DFT results

Zn2Cd2S2SeTe in No. 40 / HSE06 hybrid DFT (remark: doubtful: it includes the strain energy of another functional's geometry) / ΔE vs. C2 order: 15.98 meV/atom
SrAu2GeS2Se2 in No. 18, P21212 atomic arrangement with 46% mixed pairs / WC (remark: doubtful: it includes the strain energy of another functional's geometry) / ΔE vs. C2 order: 5.016 meV/atom
HfTi2Si3 in No. 15 / SCAN (remark: doubtful: it includes the strain energy of another functional's geometry) / ΔE vs. C2 order: 0.223 meV/atom
B5P2AsSb2 in No. 1, P1 atomic arrangement with 44% mixed pairs / AM05 (remark: doubtful: it includes the strain energy of another functional's geometry) / ΔE vs. C2 order: 7.657 meV/atom
YInCl6 in C2/m / PBEsol0 (remark: doubtful: it includes the strain energy of another functional's geometry) / ΔE vs. C2 order: -4.867 meV/atom
GaAlBAs2P in No. 1, P1 atomic arrangement with 50% mixed pairs / GGA-PBEsol (remark: doubtful: it relaxed to a cell whose proportions differ from the given one's by over 8%) / ΔE vs. C2 order: -0.385 meV/atom
Y3Sc3C2 in No. 12, C2/m atomic arrangement with 61% mixed pairs / HSE06 hybrid DFT (remark: doubtful: it includes the strain energy of another functional's geometry) / ΔE vs. C2 order: -18.81 meV/atom
Cu2ZnSnS2Se2 in No. 1, P1 atomic arrangement with 50% mixed pairs / MS-B86bl (remark: doubtful: it includes the strain energy of another functional's geometry) / ΔE vs. C2 order: 4.329 meV/atom
SrMoWS6 in No. 12 / B3LYP (remark: doubtful: it includes the strain energy of another functional's geometry) / ΔE vs. C2 order: 2.000 meV/atom
Mg2Ge2P3As in No. 5, P1 atomic arrangement with 67% mixed pairs / GGA-PBEsol / ΔE vs. C2 order: 0.001 meV/atom
Cu2Ga2STe3 in No. 1, P1 atomic arrangement with 50% mixed pairs / DFT-LDA (remark: doubtful: it includes the strain energy of another functional's geometry) / ΔE vs. C2 order: 0.154 meV/atom
Zn2Si2PSb2As in No. 1, P1 atomic arrangement with 67% mixed pairs / HSE12 (remark: doubtful: it includes the strain energy of another functional's geometry) / ΔE vs. C2 order: -25.04 meV/atom
As2SO2 in P1, P1 order with 44% unlike pairs / SevenNet-l3i5+D3(BJ) (machine-learned potential) / ΔE vs. C2 order: -13.91 meV/atom
Li2PbSnS2Se2 in No. 113 / GGA-PBEsol / ΔE vs. C2 order: -0.205 meV/atom
Hf4TeSe3 in No. 9, Cc atomic arrangement with 38% mixed pairs / GGA-PBEsol / ΔE vs. C2 order: -11.56 meV/atom
Cu2ZnSnSe2Te2 in P1, P1 order with 50% unlike pairs / SG4 (remark: doubtful: it includes the strain energy of another functional's geometry) / ΔE vs. C2 order: 47.87 meV/atom
Li2InGaSe2Te2 in Fmm2 / GGA-PBEsol / ΔE vs. C2 order: 16.96 meV/atom
Mg2Sn2PAs3 in No. 6 / r2SCAN meta-GGA / ΔE vs. C2 order: 35.28 meV/atom
NbWCu2Al4 in No. 21, chemically ordered, P-4m2 / HSE06 hybrid DFT (remark: doubtful: it includes the strain energy of another functional's geometry) / ΔE vs. C2 order: 7.757 meV/atom
Be2Si2P3As in No. 42, P1 atomic arrangement with 67% mixed pairs / HSE06 hybrid DFT / ΔE vs. C2 order: 7.151 meV/atom
Cu2CdGeSe2Te2 in P1, P1 order with 50% unlike pairs / OFR2 (remark: doubtful: it includes the strain energy of another functional's geometry) / ΔE vs. C2 order: 62.64 meV/atom
Cu2CdSnS2Se2 in No. 1, P1 atomic arrangement with 67% mixed pairs / PET-MAD-S 1.6 (machine-learned potential) / ΔE vs. C2 order: 7.395 meV/atom
Ag2Al2STe3 in No. 1, P1 atomic arrangement with 50% mixed pairs / GGA-PBEsol / ΔE vs. C2 order: 0.001 meV/atom
HgZn2Cd2STe4 in No. 1, P1 atomic arrangement with 56% mixed pairs / WC (remark: doubtful: it includes the strain energy of another functional's geometry) / ΔE vs. C2 order: 3.481 meV/atom
MgCdZnSe2S in P1, P1 order with 50% unlike pairs / SevenNet-l3i5 (machine-learned potential) / ΔE vs. C2 order: -0.847 meV/atom
ZrTiN2 in No. 12 / mBEEF (remark: doubtful: it includes the strain energy of another functional's geometry) / ΔE vs. C2 order: -9.177 meV/atom
Ag2HgSnS2Se2 in No. 1, P1 atomic arrangement with 50% mixed pairs / MACE-MPA-0 (machine-learned potential) / ΔE vs. C2 order: 43.23 meV/atom
MgLi2SiS2Se2 in Fmm2 / HSE06 hybrid DFT (remark: doubtful: it includes the strain energy of another functional's geometry) / ΔE vs. C2 order: 4.380 meV/atom
KAlSeS in No. 2, P-1 atomic arrangement with 43% mixed pairs / r2SCAN meta-GGA / ΔE vs. C2 order: -0.884 meV/atom
Ga2Al2PSb3 in No. 1, P1 atomic arrangement with 42% mixed pairs / rSCAN (remark: doubtful: it includes the strain energy of another functional's geometry) / ΔE vs. C2 order: 10.12 meV/atom
CoAlCl6 in C2/c / r2SCAN meta-GGA (remark: doubtful: it includes the strain energy of another functional's geometry) / ΔE vs. C2 order: 1.486 meV/atom
Mg2Cd2TeSe3 in No. 8 / WC (remark: doubtful: it includes the strain energy of another functional's geometry) / ΔE vs. C2 order: 1.096 meV/atom